Calculated properties

## monoclinic Cs₂PbCl₄ (C2/m, monoclinic)
DFT-PBEsol results
volume: 34.0 Å³ per atom

## Li7SbO6 (R3)
rVV10 results
remark: doubtful
hole mass (harmonic mean over directions): 4.396 m_e

## Na4LiI5 (R-3m), +1% biaxial strain in the (11-20) plane
DFT-r2SCAN results
volume: 32.6 Å³ per atom

## trigonal Sr₃Pb₃N₂Bi₂ (P-3m1, trigonal), under 4 GPa pressure
DFT-r2SCAN results
volume: 25.8 Å³ per atom

## TiNb3S4Se4 (P3m1)
DFT (LDA) results
remark: doubtful: it includes the strain energy of another functional's geometry
energy of formation: -1.07 eV per atom

## tetragonal SiTe₂ (I4/mcm, tetragonal), under 4.5 GPa pressure
WC results
density of states within about 0.2 eV of the Fermi level: 0.540 states/eV per atom

## trigonal BaMoWO₆ (P-31m, trigonal)
MVS results
remark: doubtful: a missing or small moment may come from starting with too little spin, or none
spin polarisation near the Fermi level: 38.17 %

## orthorhombic NiAgF₄ (Cmmm, orthorhombic)
DFT-r2SCAN results
lowest optical phonon at the zone centre (negative if imaginary): 19.27 cm⁻¹

## rhombohedral Sb₂Sc₂Se₃Te₃ (R3m, rhombohedral)
r²SCAN+D3(BJ) results
energy of formation: -0.97 eV per atom

## monoclinic CrTeBr (C2/m, monoclinic)
PBEsol+DMFT results
largest lasting moment of a d shell in the paramagnet: 3.531 μB
largest instantaneous moment of a d shell: 3.717 μB

## tetragonal Cs₂AuH₅ (I4mm, tetragonal), under biaxial strain of -1% in the (001) plane
DFT-HSE06 results
strain normal to the (001) plane: 0.899 %

## monoclinic NaRuFeP₂ (C2, monoclinic)
LAK results
density of states within about 0.4 eV of the Fermi level: 0.492 states/eV per atom

## RbVBr3 (P63/mmc), -1.5% uniaxial strain along [1-100]
DFT (LDA) results
calculated band gap: 0.25 eV

## monoclinic Hf₂SnTe₆ (C2/m, monoclinic), lattice parameters set to Hf₂VTe₆ values
HSE06+D3(BJ) results
density of states within about 0.2 eV of the Fermi level: 0.285 states/eV per atom

## Fe3Au5 (P2/m)
DFT-PBEsol results
remark: not the ground state
energy of formation: 0.26 eV per atom

## cubic BeZrIrAl (F-43m, cubic)
DFT-PBEsol results
elastic constant C44: 89.65 GPa
Poisson's ratio (Hill average): 0.353
longitudinal speed of sound in a polycrystal: 5.295 km/s
transverse speed of sound in a polycrystal: 2.521 km/s
elastic Debye temperature: 344.6 K

## tetragonal AlNbC₂ (P4/mmm, tetragonal)
MACE-MPA-0 (machine-learned potential) results
remark: without LO-TO splitting
top optical phonon: 396 cm⁻¹

## trigonal Nb₃Al₂Mo₄ (P-3m1, trigonal), uniaxially strained by -1.5% along [1-100]
DFT-r2SCAN results
mean transverse strain: 0.527 %

## Li10SiP2Se12 (P42mc), -0.5% uniaxial strain along [100]
HISS results
calculated smallest direct gap: 2.983 eV

## tetragonal YSc₂AlC (P4/mmm, tetragonal)
MACE-MPA-0 (machine-learned potential) results
bulk modulus: 91 GPa

## cubic ZnS
DFT-PBEsol results
energy relative to the wurtzite structure: -2.76 meV/atom

## tetragonal Hf₅RhRu₄ (P4/mmm, tetragonal)
MACE-MPA-0 (machine-learned potential) results
lowest optical phonon at the zone centre (negative if imaginary): 43.84 cm⁻¹

## orthorhombic Pb₄Sn₃S₇ (Imm2, orthorhombic)
rev-vdW-DF2 results
remark: doubtful: it includes the strain energy of another functional's geometry
energy of formation: -0.63 eV per atom

## orthorhombic CaMgSn₂O₆ (Pmn2₁, orthorhombic), lattice parameters set to CaMgTi₂O₆ values
DFT-r2SCAN results
remark: doubtful
hole mass (harmonic mean over directions): 2.390 m_e